Li<sub>2</sub>LuCl<sub>5</sub> (lithium lutetium chloride) in #87
functional: WC
average volume per atom: 22.6 Å³/atom

alpha-Ti in P63/mmc, -1% biaxial strain in the (0001) plane
functional: GFN1-xTB (tight binding)
lowest ω<sub>opt</sub>(Γ) (< 0 if imaginary): 150.6 cm⁻¹

MnFeGa<sub>2</sub>F<sub>10</sub> (manganese iron gallium fluoride) in #12
functional: GGA-PBE
remark: without LO-TO splitting
highest phonon wavenumber at q = 0 (without LO–TO splitting): 580 cm⁻¹

InBPAs in #160
functional: r2SCAN meta-GGA
density of states within about 0.2 eV of the Fermi energy: 0.244 states/eV per atom
average electron speed at the Fermi level: 7.509 10⁵ m/s

BaNiCrF<sub>7</sub> (barium nickel chromium fluoride) in #5
functional: r2SCAN meta-GGA
highest spin moment of any atom: 2.850 Bohr magnetons

Na<sub>2</sub>Mn<sub>3</sub>VO<sub>8</sub> (sodium manganese vanadium oxide) in #166, at 8 GPa
functional: TPSS
density of states within about 0.4 eV of the Fermi energy: 0.473 states/eV per atom
spin polarisation of the electronic states near the Fermi level: -1.18 %
highest spin moment of any atom: 2.534 Bohr magnetons

HgGa2S4 in Aem2
functional: SevenNet-l3i5 (machine-learned potential)
formation energy per atom: -0.52 eV per atom

CuLaNb2O7 in I-4m2
functional: GGA-PBEsol
mass per unit volume: 5.869 g/cc
⟨d<sub>NN</sub>⟩: 2.011 Å
a: 3.853 Å
c-axis lattice parameter: 19.07 Å
⟨d<sub>NN</sub>⟩ (Cu site, 4-fold coordination): 2.044 Å

BrF<sub>3</sub> in #36, biaxial ε<sub>∥</sub> = -0.5%, (001) plane
functional: PBE+D3
m<sub>e</sub>*: 1.47 m_e

B2 CoAl in #221, (001) in-plane biaxial strain of +1%, no out-of-plane cell relaxation
functional: EAM (force field)
remark: without LO-TO splitting
highest phonon wavenumber at q = 0 (without LO–TO splitting): 279 cm⁻¹

CaAl<sub>2</sub>HfO<sub>6</sub> (calcium aluminum hafnium oxide) in #44, at 12 GPa
functional: HSE06@PBE
calculated min. direct gap: 6.076 eV

Mg3ZnTe4 in P-43m, +2% biaxial strain in the (111) plane, other dimensions held
functional: TPSS
directionally averaged hole effective mass (harmonic mean): 0.372 m_e
strain-induced change in total energy: 5.233 meV atom⁻¹
average in-plane normal stress (+ tensile, − compressive): 1.610 GPa

InB<sub>5</sub>N<sub>3</sub>Sb<sub>3</sub> in #5
functional: PET-MAD-S 1.6+D3(BJ) (machine-learned potential)
average volume per atom: 18.5 Å³/atom

Cd<sub>4</sub>Pb<sub>2</sub>S<sub>3</sub>Se<sub>3</sub> in #156
functional: PBEsol0
calculated E<sub>gap</sub>: 2.58 eV

CdZrN2 in R-3m
functional: HSE06@PBE
calculated min. direct gap: 3.222 eV

In<sub>2</sub>CS in #156, (0001) in-plane biaxial strain of +2%, no out-of-plane cell relaxation
functional: HSE06 hybrid DFT
calculated min. direct gap: 0.404 eV